## GaCuSr (space group P63/mmc, #194)
vdW-DF-C09 results
K0: 51 GPa

## Sb4As2TeS3 (space group Cm, #8), +1.6% uniaxial deformation along [010]
r²SCAN+D3(BJ) results
E_strained − E_unstrained: 1.350 meV per atom
σ_uniaxial (tensile > 0): 1.040 GPa

## Al10Pt2WMoNb2 (space group Fmm2, #42), at 2.5 gigapascals
PET-OMat-S (machine-learned potential) results
V/N: 15.3 Å³/atom

## MgCaO4 (space group R-3, #148), P-1 atomic arrangement with 50% mixed pairs
HSE06 results
V/N: 11.3 Å³/atom

## SeO2Cl2 (space group Fdd2), at 8 GPa
GLLB-SC results
electron effective mass: 0.65 m_0

## V2MoO6 (space group P-31m), +3.6% biaxial strain in the (0001) plane
r2SCAN results
calculated bandgap energy: 0.00 eV

## SnTi4C2Se (space group P-6m2, #187), at 10 gigapascals
r2SCAN results
relative volume change: -5.559 %

## Zn2CdMgSe4 (space group I-42m, #121)
PBEsol results
V/N: 24.7 Å³/atom

## CuYP2S6 (space group P-31c, #163)
r²SCAN+D3(BJ) results
E_form: -0.88 eV/atom

## GaIn3P3As (space group Cm, #8)
PET-OMAD-S (machine-learned potential) results
E_form: -0.23 eV/atom

## VRh2Ga (space group I4/mmm)
r2SCAN results
length of lattice vector a: 3.974 Å
cell length c: 6.899 Å
volumetric mass density: 9.952 g/cm^3
average nearest-neighbor distance: 2.631 Å

## As4PbS8 (space group F-43m), at 4.5 GPa
PET-OMAD-S (machine-learned potential) results
V/N: 21.4 Å³/atom

## MnP-type PdGe (space group Pnma, #62), -2.4% biaxial strain parallel to (001)
r2SCAN results
electronic density of states near the Fermi level (within about 0.2 eV): 0.267 states/eV per atom
E_strained − E_unstrained: 11.83 meV per atom
avg. in-plane stress (+ = tension): -4.806 GPa

## MoTa2O8 (space group Cmmm, #65)
LDA results
electronic density of states near the Fermi level (within about 0.4 eV): 0.173 states/eV per atom

## CrMo6V (space group Cmmm, #65)
HSE06 results
K0: 277 GPa

## Ni2Cu7Sn3 (space group Imm2)
optB86b-vdW results
remark: doubtful: it includes the strain energy of another functional's geometry
E_form: -0.03 eV/atom